Q: What does r2SCAN molecular dynamics give for one impact of a neutral 50 eV Ar atom on structurally rearranged model of a-Si3N4 with F and NH species (incident along the normal, on a line that passes 1.77 Å from H 0.7 Å above the top and 1.30 Å from N at the top, slab at 0 K) (remark: the total energy wasn't well conserved; one trajectory, not a mean; a learned potential made the glass)?
A: The greatest recoil energy of any of the slab's Si atoms is 8.13 eV, the greatest recoil energy of any of the slab's N atoms is 6.19 eV, the greatest recoil energy of any of the slab's F atoms is 0.79 eV and the greatest recoil energy of any of the slab's H atoms is 2.02 eV.